{"formula": "interstitial O near the Al₂O₃–GaAs(001) interface (Ga-terminated GaAs)", "case": "8.1 Å into the GaAs from interface 2, the lower cation-terminated (001) face of GaAs against Al2O3, bonded to 1 As + 1 Ga at charge 0, bonded to 4 Ga at charge -2", "xc": "HISS", "remark": "one site in one model; a metastable level in HSE06; the same calculation in HSE06 missed its lab check", "ε(-1/-2) − E_VBM, GaAs [eV]": 0.32}